{"formula": "gaseous Ni(NH2)2Cl2", "xc": "PW6B95-D3(BJ)//ωB97X-V", "remark": "spin-contaminated; a species has a lower, rearranged form", "energy of the triplet relative to the singlet [kJ/mol]": 2.2, "energy of the quintet relative to the singlet [kJ/mol]": 36.4}
{"formula": "TiTaN2", "sg": "I41/amd", "case": "Sb migration by the vacancy mechanism, an ordered alloy, on N's site, paired with a vacancy of N", "xc": "PBEsol on r2SCAN geometries", "remark": "the same calculation in r2SCAN missed its lab check; diffusion in real samples may be far faster", "activation energy of diffusion with equilibrium vacancies (against N2) [eV]": 4.23}
{"formula": "a-In–Ga–Zn–O with cation ratio In:Ga:Zn = 2:1:2", "case": "O atom (bonded to 2 In and 1 Zn; 3.45 Å from the defect) at an O vacancy (charge 0; the missing O was bonded to 1 In, 1 Ga and 1 Zn; nearest metals Ga at 1.6 Å, In at 1.6 Å, Zn at 2.0 Å, In at 3.3 Å and Zn at 3.4 Å)", "xc": "r²SCAN", "remark": "such values missed their lab check; a learned potential made the glass; the sign means little, as η is near 1", "quadrupole coupling C_Q of ¹⁷O [MHz]": -3.16, "field-gradient asymmetry η": 0.96}
{"formula": "non-crystalline In-Ga oxide of metal composition In:Ga = 1:1", "case": "Ga atom (bonded to 5 O; 3.10 Å from the defect) at interstitial H (charge -1; as a hydroxyl; nearest metals Ga at 2.4 Å, In at 2.7 Å, In at 2.8 Å, Ga at 3.0 Å and Ga at 3.1 Å)", "xc": "r²SCAN", "remark": "such values missed their lab check; a learned potential made the glass; it may ionize in a larger cell; metals trap two of the electrons, and in HSE06 such forms are almost never as stable as charge +1", "quadrupole coupling C_Q of ⁷¹Ga [MHz]": 21.0, "field-gradient asymmetry η": 0.52}
{"formula": "N in an interstitial site at the Si-terminated CoSi2(111)–Ti(0001) coincidence boundary", "case": "1 solute per 0.86 nm², 7:12 surface unit cell match, twist angle 10.9°, Ti strain -2.2% and -2.2%", "xc": "RPBE", "remark": "the same calculation in r2SCAN missed its lab check; an idealized interface, with no sites tried inside the Ti; the partner has distorted; the fracture surfaces are metastable; the interface was relaxed in a higher electronic state; the conductor would break within itself first", "Rice-Wang change in the work of separation per solute atom (negative if embrittling) (solute on the CoSi2 fracture surface) [eV]": 3.60}
{"formula": "gaseous MgI", "case": "name: magnesium monoiodide", "xc": "binary-encounter-Bethe (BEB) theory on Hartree-Fock orbitals with an ωB97M-V threshold", "remark": "this method missed its lab check", "peak total electron-impact ionization cross section [Å²]": 9.50}
{"formula": "aluminum substituted on an Si site at the coincidence interface of Pnma NiSi(010) with Ta-terminated TaN(0001) in the WC structure", "case": "one solute atom per 1.42 nm², with TaN strained 3.5% and -3% to fit a 5:19 surface-cell match at 7.4° rotation", "xc": "RPBE", "remark": "not checked against measurements; an idealized interface, with no sites tried inside the TaN", "segregation energy from a substitutional site in bulk NiSi (negative if bound) (most stable site) [eV]": -0.15}
{"formula": "non-crystalline In-Zn oxide of metal composition In:Zn = 5:1", "case": "In atom (with a share of the trapped electrons; neighbours O at 2.16, 2.16, 2.19 and 2.33 Å; nearest metal In at 2.93 Å; 1.87 Å from the defect) at an O vacancy (charge 0; the missing O was bonded to 3 In; nearest metals In at 1.5 Å, In at 1.9 Å, In at 2.7 Å, In at 2.8 Å and Zn at 2.9 Å)", "xc": "r2SCAN ΔSCF", "remark": "not checked against measurements; a learned potential made the glass", "core-level In 3d binding-energy shift (relative to its element's mean in the defect-free film) [eV]": -0.07}
{"formula": "(-111) facet of monoclinic HfO2 hydroxylated to 2.3 terminal and 2.3 bridging OH sites per nm²", "case": "band of the antisymmetric Mo-F stretch of F bonded to Mo (mixed with the Mo-O stretch of OH bonded to Hf and Mo; one mode per cell) at the reacting site after the step O-MoF5* + H2O → O-MoF4(OH)* + HF (earlier: MoF6 binds at O-H and loses F as HF), simulation cell of 1.3 nm²", "xc": "PBEsol", "remark": "other bonds also changed, which the equation doesn't show; the product may have lower forms", "mean length of the stretching bonds [Å]": 1.875}
{"formula": "tetragonal HfSiO4", "sg": "I41/amd", "case": "Vac_{O}-Ti_{Hf} associate, charge 0, atom: O with 1 Si at 1.66 Å, 1 Ti at 2.06 Å and 1 Hf at 2.22 Å, 2.1 Å from the defect", "xc": "r2SCAN ΔSCF", "remark": "such values missed their lab check", "core-level O 1s binding-energy shift (relative to the perfect crystal) [eV]": 0.05, "initial-state part of the O 1s shift (relative to the perfect crystal) [eV]": 0.37, "final-state (screening) part of the O 1s shift (relative to the perfect crystal) [eV]": -0.32}
{"formula": "In2O3 in the amorphous phase", "case": "O atom (bonded to 4 In at 2.20 to 2.34 Å), defect-free, melt-quenched sample 6", "xc": "LAK on r2SCAN geometries", "remark": "such values missed their lab check; a learned potential made the glass", "quadrupole coupling C_Q of ¹⁷O [MHz]": -0.93}
{"formula": "dissociation of SiH3CH3* into CH3* and SiH3* on the Si-terminated CoSi2(111) slab precovered by CH2CHCH2 at 6.3 per nm²", "case": "A = 1.12 nm²", "xc": "harmonic transition-state theory on r2SCAN+rVV10//rev-vdW-DF2", "remark": "the same calculation in rev-vdW-DF2 missed its lab check on clean surfaces' barriers; the surface itself rearranges; the barrier may be too high, as the path starts above the reactants' lowest state; a structure isn't fully relaxed; the layer rearranges into a higher form than its reference, and a lower one may exist; the search may have missed a lower arrangement of the layer; the barrier may be too low, as DFT didn't follow the whole path", "log10 of the forward rate constant in s⁻¹ (200 °C)": -25.0, "log10 of the forward rate constant in s⁻¹ (300 °C)": -18.6, "log10 of the forward rate constant in s⁻¹ (400 °C)": -14.1}
{"formula": "amorphous InGaZnO4 quenched at 3 K/ps", "case": "O atom (bonded to 1 In, 1 Ga and 2 Zn; 3.04 Å from the defect) at an O vacancy (charge +2; the missing O was bonded to 2 In and 2 Zn; nearest metals Zn at 2.1 Å, In at 2.2 Å, In at 2.3 Å, Zn at 2.5 Å and Ga at 2.7 Å)", "xc": "r²SCAN", "remark": "such values missed their lab check; a learned potential made the glass; includes a lasting rearrangement of the glass", "quadrupole coupling C_Q of ¹⁷O [MHz]": -3.27, "field-gradient asymmetry η": 0.34}
{"formula": "cubic BAs", "sg": "F-43m", "case": "As on B's site next to a vacancy of B, in its lowest form at each charge", "xc": "HSE06", "remark": "not checked against measurements", "lowest principal value of the elastic dipole (positive if it expands the crystal) (charge 0) [eV]": 5.7, "middle principal value of the elastic dipole (positive if it expands the crystal) (charge 0) [eV]": 10.8, "highest principal value of the elastic dipole (positive if it expands the crystal) (charge 0) [eV]": 18.2}
{"formula": "reaction Ru(C2H5)Cp(CO)2* + H* → RuCp(CO)2* + C2H6* on Ru(10-15)", "xc": "harmonic transition-state theory on r2SCAN+rVV10//rev-vdW-DF2", "remark": "the same calculation in rev-vdW-DF2 missed its lab check on barriers; an adsorbate's ring lies on the surface, and has nearly left its metal; a much lower path may exist", "log10 of the backward rate constant in s⁻¹ (300 °C, per site at unit coverages)": -21.8}
{"formula": "amorphous In-Ga-Zn oxide (In:Ga:Zn = 1:3:2)", "case": "O atom (bonded to 2 In, 1 Ga and 1 Zn at 1.94 to 2.24 Å), defect-free, quenched sample 8", "xc": "r2SCAN with semicore states", "remark": "such values missed their lab check; a learned potential made the glass", "quadrupole coupling C_Q of ¹⁷O [MHz]": -2.89}
{"formula": "oxygen vacancy with incorporated hydrogen near the interface between amorphous HfO2 and the amorphous In2O3 beneath it", "case": "2.0 Å into the a-HfO2 from interface 1", "xc": "r²SCAN", "remark": "one site in one model; includes a wider rearrangement of the stack; a lower structure may be missing; the passivant doesn't stay bonded at the defect; not checked against measurements", "passivation reaction energy (negative if exothermic) exchanging atoms with H2 molecules (Fermi level at mid-gap of amorphous In2O3) [eV]": -1.87}
{"formula": "OH-covered amorphous SiO2 (4.1 nm⁻²)", "case": "etch step (*O)3SiF + HF(g) + NH3(g) → (*O)2SiF2 + *OH + NH3(g) (HF breaking the Si-O back bond, with NH3 as the proton's relay), site with one Si atom initially bonded to one F (1.59 Å) and three O (1.60, 1.63, 1.63 Å), 1.45 nm² surface cell", "xc": "r2SCAN+rVV10", "remark": "this method missed its lab check on barriers; one patch of a glass that a learned potential made; one site of one small amorphous model; the reference surface relaxed to a lower form; the surface is metastable, as it has a lower form", "activation barrier (from the adsorbed state) [eV]": 0.56, "transition-state energy (relative to the separated reactants) [eV]": -1.19, "reverse barrier (from the adsorbed products) [eV]": 0.65}
{"formula": "orthorhombic TiSi2", "sg": "Fddd", "case": "free-standing 2.98 nm thick (001) film, thickness of 14 atomic layers, top surface covered by an ordered layer of adsorbed fluorine at 5.1 atoms nm⁻², lattice parameters ordered a < b < c", "xc": "PBEsol on rescaled r2SCAN geometries", "remark": "not checked against measurements", "adsorption energy per F atom (against ½ F2, negative if bound, without zero-point energy) [eV]": -4.42}
{"formula": "B on Cu's site in amorphous Cu50Zr50", "case": "mean over sites", "xc": "PBEsol on r2SCAN geometries", "remark": "not checked against measurements; a learned potential made the glass; only 2 sites gave a value; sites were chosen for an easy hop of the host's atom", "barrier to hop into a neighbouring Cu vacancy [eV]": 1.35}
{"formula": "wurtzite AlN", "sg": "P63mc", "case": "Hf on Al's site next to Hf on Al's site, charge +1, spin 1/2, about Cs symmetry, nucleus: Hf with 4 N at 2.03 to 2.08 Å, part of the defect and with the most spin, mean of 2 alike", "xc": "r2SCAN on HSE06 geometries", "net spin on the atom (in its Voronoi cell) [electrons]": 0.269}
{"formula": "unpassivated (110) face of rutile-structured TiO2", "case": "ordered monolayer of the phosphonic acid C12H24F3O3P (R-PO(OH)2 → RPO3H* + H*, R = 12,12,12-trifluorododecyl, H* on a surface anion), molecules packed at 3.49 per nm², 2 to a cell", "xc": "optB88-vdW on rev-vdW-DF2 geometries", "remark": "this kind of calculation missed its lab check; sensitive to the slab's thickness; such changes were mostly too negative; protons moved, so the layer isn't quite the equation's product", "change in work function on coating (the step in the vacuum level, with no band bending) [eV]": -0.52}
{"formula": "pristine Mo(110) after an uptake of 4.8 F atoms nm⁻²", "case": "recoil ejection of MoF from the surface, recoil of 9.81 eV along the outward normal given to the entire MoF group with the ligands it shares with neighbours, 10 Mo–Mo, 1 Mo–F and 2 F–Mo surface bonds, Mo 1.37 Å beneath the top atom, cell area 0.84 nm², 0 K, one trajectory", "xc": "r2SCAN molecular dynamics", "gain in potential energy (at 14.33 fs) [eV]": 1.60, "gain in potential energy (at 29.41 fs) [eV]": 3.24, "gain in potential energy (at 46.13 fs) [eV]": 4.30, "gain in potential energy (at 63.99 fs) [eV]": 5.13, "gain in potential energy (at 86.7 fs) [eV]": 6.27, "gain in potential energy (at 112.85 fs) [eV]": 6.97}
{"formula": "tetragonal NbP", "sg": "I41md", "case": "free-standing 1.09 nm thick (112) film, 10-atomic-layer slab, asymmetric termination, ordered N adsorption on the Nb-terminated top side at a coverage of 3.4 × 10¹⁴ atoms/cm²", "xc": "RPBE on rescaled r2SCAN geometries", "remark": "this method missed its lab check on elements' work functions", "work function (mean of the top and bottom faces) [eV]": 4.35}